Crystal; System; Theory; Remark; Shortest O–Hf bond [Å]; max. O-Hf bond distance [Å]; O–Mg bond length to the adsorbate [Å]
HfO2(-111) (monoclinic, hydroxylated, 2.3 terminal OH nm⁻² + 2.3 bridging OH nm⁻²); "surface O atom (bonded to 3 Hf, and to Mg of the adsorbate; 1.2 Å below the adsorbate-free surface's top heavy atom) beside intact adsorbed MgCp2, coverage = 0.76/nm2"; r2SCAN+rVV10; partly dissociated, with a bond stretched by over 18%; 2.19; 2.26; 2.09